Computed values

Q: What does DFT (r2SCAN) give for iridium pernitride (IrN2) in P21/c (300 K)?
A: The cubic forces at classical thermal displacements percent of harmonic is 9, the four phonon percent of heat carrying phonons scattering is 2 and the tunnelling percent of conductivity is 0.00.